Calculated properties

| Compound | Space group | Theory | Result |
|---|---|---|---|
| Na₈Bi₇SbO₂₄ | R3, No. 146 | HSE06 | net magnetization 0.00 μB/atom |
| NaSr2Ta5O10 | P21/m | r²SCAN | ΔHf -2.75 eV atom⁻¹ |